Formula	Space group	System	Theory	Result
Hf₇ZrO₁₆	#2	T = 300 K	DFT (r2SCAN)	cutoff frequency for 50% of the phonon heat transport in 100 nm grains 81 cm^-1; cutoff frequency for 90% of the phonon heat transport in 100 nm grains 363 cm^-1
La₂MgSnO₆	#148	free carriers (electrons)	r²SCAN with spin–orbit coupling	highest power factor normalised by the relaxation time at 300 K 7.2 ×10¹⁰ W/(m K² s); highest power factor normalised by the relaxation time at 600 K 13 ×10¹⁰ W/(m K² s); highest power factor normalised by the relaxation time at 900 K 11 ×10¹⁰ W/(m K² s)